Calculated properties

optB88-vdW//rev-vdW-DF2 predicts that cleavage of AlCl₃* into AlCl₂* + Cl* on an Al₃Ta(110) slab terminated by Al and pre-covered by 8.6 CH₃ per nm² (1.4 nm² cell) (remark: the same calculation in rev-vdW-DF2 missed its lab check on clean surfaces' barriers; the layer has a lower arrangement that the search missed; any barrier to entering the layer is left out; no saddle was found on the path) has an energy of the proposed path's top relative to the gas-phase reactant of 1.14 eV.
RPBE//rev-vdW-DF2 gives the reaction Ti(N(CH3)2)3(Cp)* → Ti(CH3NCH2)(N(CH3)2)2(Cp)* + H* on Si-terminated C54-TiSi2(111) precovered with 13.2 H per nm² (1.82 nm² cell) (remark: the layer has a lower arrangement that the search missed; the surface itself rearranges; counts from the reactant's rearranged layer; the top may be too high, as its layer is in a higher form than the reactant's; the search may have missed a lower arrangement of the layer; may include a further rebuilding of the surface; no saddle, and the path may rise further) an energy of the proposed path's top relative to the gas-phase reactant of 1.89 eV.
rev-vdW-DF2 gives AlI₃(ad) → AlI₂(ad) + I(ad) on Al/Ni-terminated NiAl(110) precovered with 22.4 × 10¹⁴ Ni atoms/cm² (0.94 nm² cell) (remark: this method missed its lab check on clean surfaces' barriers; no saddle was found on the path; a reactant or product has no intact minimum) an energy of the proposed path's top relative to the gas-phase reactant of -3.67 eV.
RPBE//rev-vdW-DF2 predicts that the reaction Co(Me-amd)2* → Co(Me-amd)* + Me-amd* on Si-terminated CoSi2(111) precovered with 2.0 Me-amd per nm² (1.49 nm² cell, Me-amd: N,N'-dimethylacetamidinate) (remark: the layer rearranges into a higher form than its reference, and a lower one may exist; no saddle was found on the path) has an energy of the proposed path's top relative to the gas-phase reactant of 1.07 eV.
optB88-vdW//rev-vdW-DF2 gives cleavage of SiH₂Cl₂* into SiHCl₂* + H* on a NbSi₂(101̄2) slab terminated by Si and pre-covered by 7.8 CH₃ per nm² (1.53 nm² cell) (remark: the same calculation in rev-vdW-DF2 missed its lab check on clean surfaces' barriers; the surface itself rearranges; the layer rearranges into a higher form than its reference, and a lower one may exist; may include a further rebuilding of the surface; the barrier may be far too high, as the top wasn't joined to the reactant; any barrier to entering the layer is left out; no saddle, as the path falls straight to the products) an energy of the proposed path's top relative to the gas-phase reactant of 0.54 eV.
RPBE//rev-vdW-DF2 gives the reaction SiHCl3* → SiHCl2* + Cl* on Si-terminated tetragonal MoSi2(112) precovered with 19.4 Mo per nm² (1.24 nm² cell) (remark: no saddle was found on the path; further bonds break past the saddle) an energy of the proposed path's top relative to the gas-phase reactant of 0.30 eV.
RPBE//rev-vdW-DF2 gives the reaction Pt(CH3)3(Cp)* → Pt(cyclo[CCHCHCHCH])(CH3)3* + H* on Si-terminated PtSi(011) (axes b < a < c) precovered with 15.8 Si per nm² (1.58 nm² cell) (remark: the search may have missed a lower arrangement of the layer; the barrier may be far too high, as the top wasn't joined to the reactant; no saddle, as the path falls straight to the products) an energy of the proposed path's top relative to the gas-phase reactant of 1.25 eV.
rev-vdW-DF2 gives the reaction Ir(C2H4)2(acac)* → Ir(C2H4)2* + acac* on Ir(211) precovered with 4.4 Al per nm² (1.82 nm² cell, acac: acetylacetonate) (remark: this method missed its lab check on clean surfaces' barriers; the barrier may be far too high, as the path may not begin at the reactant's lowest pose; no saddle was found on the path) an energy of the proposed path's top relative to the gas-phase reactant of -3.08 eV.
r²SCAN+rVV10//rev-vdW-DF2 predicts that the reaction SiH2I2* → SiH2I* + I* on Si-terminated tetragonal WSi2(112) precovered with 8.0 Cl per nm² (1.24 nm² cell) (remark: the same calculation in rev-vdW-DF2 missed its lab check on clean surfaces' barriers; the layer has a lower arrangement that the search missed; the surface itself rearranges; counts from the reactant's rearranged layer; the top may be too high, as its layer is in a higher form than the reactant's; may include a further rebuilding of the surface; no saddle, and the path may rise further) has an energy of the proposed path's top relative to the gas-phase reactant of 2.36 eV.
rev-vdW-DF2 predicts that the reaction Al(C2H5)3* → Al(C2H5)2* + C2H5* on Al-terminated Ni2Al3(10-11) (remark: this method missed its lab check; no saddle, as the path falls straight to the products; a reactant or product has no intact minimum) has an energy of the proposed path's top relative to the gas-phase reactant of -1.51 eV.
r²SCAN+rVV10//rev-vdW-DF2 gives the 2,3-dimethylbutadiene (dmbd) ligand-loss step Ru(dmbd)(CO)₃* → Ru(CO)₃* + dmbd* on Ru(0001) precovered with 3.8 CO per nm² (1.59 nm² cell, dmbd: 2,3-dimethylbutadiene) (remark: the same calculation in rev-vdW-DF2 missed its lab check on clean surfaces' barriers; the barrier may be far too high, as the top wasn't joined to the reactant; no saddle, as the path falls straight to the products) an energy of the proposed path's top relative to the gas-phase reactant of -3.77 eV.
r²SCAN+rVV10//rev-vdW-DF2 predicts that the reaction Cu(P(CH3)3)(acac)* → Cu(P(CH3)3)* + acac* on Al-terminated θ-CuAl2(001) precovered with 2.7 CH3CH(CH2)CH3 per nm² (1.83 nm² cell, acac: acetylacetonate) (remark: the same calculation in rev-vdW-DF2 missed its lab check on clean surfaces' barriers; the layer rearranges into a higher form than its reference, and a lower one may exist; the search may have missed a lower arrangement of the layer; no saddle, as the path falls straight to the products) has an energy of the proposed path's top relative to the gas-phase reactant of -4.02 eV.